Computed values

## INT1 for aqueous H2O2-mediated Ge–O cleavage in Ge(OH)–OGeOH (GeO cluster model), with the O–O bond of H2O2 unbroken, 3 further explicit waters, etchant at 1 mol/L, associative path; at this point: adduct
ωB97M-V/SMD//B3LYP-D4 results
Ge-O Wiberg bond order (bond to the leaving group): 0.69
q_IAO(central Ge): 0.84 e
charge of the departing O atom in the intrinsic atomic orbital basis: -0.89 e

## the reaction Al(CH3CH(CH2)CH3)3Cl* + Co(tmeda)Cl* → Co(CH3CH(CH2)CH3)(tmeda)Cl* + Al(CH3CH(CH2)CH3)2Cl* on Al/Co-terminated CoAl(110), tmeda: tetramethylethylenediamine
harmonic transition-state theory on r2SCAN+rVV10//rev-vdW-DF2 results
remark: the same calculation in rev-vdW-DF2 missed its lab check on barriers; a bond is so stretched that an adsorbate may be little more than its pieces; the energy of spin polarization is rev-vdW-DF2's; may be too high, as its change with spin is borrowed; only an estimate, as no saddle converged; the slab's lower magnetic state isn't used
300 °C reverse rate constant per site at unit coverages, log10(k/s⁻¹): -11.3

## amorphous Ga-Zn-O with Ga:Zn = 1:5, Ga atom (bonded to 4 O; 3.41 Å from the defect) at an O vacancy (charge 0; the missing O was bonded to 2 Ga and 1 Zn; nearest metals Ga at 1.5 Å, Ga at 1.5 Å, Zn at 2.1 Å, Zn at 3.0 Å and Zn at 3.4 Å)
HSE06 on r2SCAN geometries results
remark: such values missed their lab check; a learned potential made the glass; the sign means little, as η is near 1
quadrupole interaction constant C_Q of the ⁷¹Ga nucleus: -21.4 MHz

## non-crystalline In–Ga–Zn oxide with [In]:[Ga]:[Zn] = 1:4:1, O atom (bonded to 3 Ga; 3.23 Å from the defect) at interstitial H (charge +1; as a hydroxyl; nearest metals Ga at 2.3 Å, Ga at 2.6 Å, In at 2.7 Å, Zn at 3.0 Å and Ga at 3.2 Å)
LAK on r2SCAN geometries results
remark: such values missed their lab check; a learned potential made the glass
C_Q(¹⁷O): 6.81 MHz

## the transition state in the aqueous oxidation of the Ge-Ge bond of GeH(SiH3)2-GeH3 (a cluster model of SiGe) by peracetic acid, 3 further explicit waters, etchant at 1 mol/L, one-step oxidation; at this point: 2 Ge-O bonds form, Ge-Ge breaks, O-O breaks and H transfer
ωB97M-V/SMD//B3LYP-D4 results
remark: probably too high, as this functional overestimates saddles with a long O-O bond
Ge–Ge(leaving group) Wiberg bond index: 0.72
q_IAO(central Ge): 0.02 e
charge of the departing Ge atom in the intrinsic atomic orbital basis: 0.38 e
Ge-O WBO (bond being formed): 0.22

## α-Ga2O3 [R-3c, No. 167], rhodium atom occupying a gallium lattice site
G0W0 from r2SCAN + r2SCAN relaxation energies results
remark: less sure for a partly filled d or f shell; the host's gap may be too narrow; not converged with the cell's size; not checked against measurements
(+/0) CTL above the VBM: 2.05 eV

## Si2N2O [Cmc21], Bi on Si's site, in its lowest form at each charge
DFT-HSE06 results
remark: not checked against measurements
trace of the relaxation volume tensor for q = +1, EF at the VBM: 9.5 Å3
V_rel (q = +1, EF = CBM): 18.7 Å3
biaxial strain coefficient of the formation energy ((001) plane, tensile strain positive) in charge state +1, Fermi energy at the valence-band maximum: -145 meV/%
∂E_form/∂ε for [100] uniaxial loading with free lateral relaxation, tensile strain positive, charge +1, Fermi energy at the VBM: -60 meV/%

## tetragonal Mo2N [I41/amd, No. 141], osmium atom occupying a nitrogen lattice site
DFT-r2SCAN results
remark: not checked against measurements; the host's order may not be its lowest; the perfect host can distort, which makes this less sure; the ideal crystal is unstable in this method
heat of solution of osmium (references: bulk Os, N2): 6.89 eV

## AlN(0001), with three F for every four top Al atoms, after adsorbing 4.0 HF per nm², 1.00 nm² cell
r2SCAN+rVV10 results
remark: a rebuilt layer, which a real surface needn't reach; the polar slab has an unscreened field
number of back bonds broken in the simulation cell: 10

## α-cristobalite SiO2(101) with 4.9 single silanols per nm², band of the Si-O stretch of OH bonded to Si (mixed with the motion of the slab's own bonds; bend of OH bonded to Si; the higher in wavenumber of 2 such; 8 modes per cell) at the reacting site before the step O-MoOCl3* + H → O-MoOCl2* + HCl (earlier: MoOCl4 binds at O-H and loses Cl as HCl), 1.6 nm² cell
DFT-PBEsol results
remark: not checked against measurements
IR band intensity per simulation cell (electric field along the surface normal): 700 km/mol

## O-deficient orthorhombic Pca2_1 ZrO2 with uncompensated vacancies on 1.56% of the O sites, (001) film at 0% biaxial strain, Zr32O63 cell, uniform polarization reversal with the polar and spacer layers swapping roles
DFT-PBEsol results
remark: not checked against measurements
ferroelectric switching energy barrier: 43.6 meV per formula unit
reaction energy of polarization switching, E_final − E_initial, without dopant rearrangement: 6.9 meV per formula unit
switched charge density along c divided by two (Ps): 55.1 μC/cm2

## non-crystalline In–Ga–Zn oxide with [In]:[Ga]:[Zn] = 2:3:1, O atom (neighbours Ga at 1.92 Å (which has 4 O), Ga at 1.93 Å (4 O), Zn at 2.22 Å (4 O), Zn at 2.25 Å (4 O); 1.72 Å from the defect) at an O vacancy (charge +2; the missing O was bonded to 2 Ga and 1 Zn; nearest metals Ga at 2.0 Å, Zn at 2.1 Å, Zn at 2.7 Å, Ga at 3.2 Å and Ga at 3.2 Å), 1 eV broadening, energy scale calibrated to ZnO's measured peak
r2SCAN with half a core hole results
remark: such values missed their lab check; a learned potential made the glass; includes a lasting rearrangement of the glass
O K-edge XANES onset energy at σ = 0.25 Mb: 532.50 eV
centre of gravity of the oxygen K-edge X-ray absorption spectrum over 528–548 eV: 538.46 eV
O K-edge XAS peak position (1st of 2 peaks): 534.8 eV
O K-edge XAS peak position (peak 2 of 2): 536.5 eV

## NbSi2 [P6222], C40 structure, in tension along [2-1-10], other stresses relaxed
RPBE results
remark: not checked against measurements
critical engineering strain εc at peak tensile stress: 17.5 %

## the reaction MoO2I2* → MoO2I* + I* on Mo(321) precovered with 10.8 O per nm², 1.11 nm² cell
RPBE//rev-vdW-DF2 results
remark: the layer rearranges into a higher form than its reference, and a lower one may exist; it may split as it lands
activation barrier relative to the adsorbed reactant: 0.30 eV

## tetragonal HfO2:Mg,Mo (P42/nmc, 6.25% Mg and 6.25% Mo relative to all cations), stress-free, one quasi-random Hf28Mg2Mo2O64 cell
DFT-r2SCAN results
remark: not checked against measurements; the tetragonal cell is distorted, and is tetragonal only on average
calculated bandgap (counting any defect levels): 2.6 eV

## Ni2Si [Pnma], Li on Si's site
optB86b-vdW on r2SCAN geometries results
remark: not checked against measurements
defect formation energy of dissolved Li, chemical potentials fixed by bulk Li and bulk Si: 0.86 eV